La2Si2O7 in the amorphous state, one Ar atom, at one cell's lowest site, centred 2.22 Å from the nearest atom of the undisturbed glass, closest contact Ar to O 2.84 Å by r2SCAN+rVV10 (remark: not checked against measurements; a learned potential made the glass; bonds of the glass change) -> solution energy E_sol (gas-phase reference, negative = bound) 0.37 eV, zero-point correction to the dissolution energy 0.02 eV
hafnium carbide [Fm-3m], interstitial Cr atom by PBEsol on r2SCAN geometries (remark: not checked against measurements) -> heat of solution of Cr from bulk chromium 7.02 eV
titanium silicon carbide [P6_3/mmc], Ir at the C position by PBEsol on r2SCAN geometries (remark: not checked against measurements) -> solution energy of Ir relative to bulk Ir and diamond 5.39 eV
AuAl2 [Fm-3m], Bi on Al's site, rich limits set by the pure elements or spontaneous vacancies, ignoring other compounds by PBEsol on r2SCAN geometries (remark: not checked against measurements) -> dissolution energy of Bi from bulk Bi (Au-rich) 1.15 eV, dissolution energy of Bi from bulk Bi (Al-rich) 1.83 eV